DFT results

HSE06 hybrid DFT run on Sr6InAl in I4/mmm, (100) surface, 14.3 Å film (remark: doubtful) finished: N(E) within ~0.2 eV of E_F = 0.617 states/eV per atom